{"compound": "tetragonal PbTiO3", "space_group": "P4mm", "system": "+0.5% uniaxial strain along [001]", "method": "GGA-PBEsol", "mean transverse strain [%]": -0.104}